Simulation summary

Na₂Au₂SeS (Amm2, no. 38) by r2SCAN => formation energy -0.74 eV/atom
Li₅CrF₈ (Cmmm, no. 65) by r²SCAN+U => magnetisation 0.26 T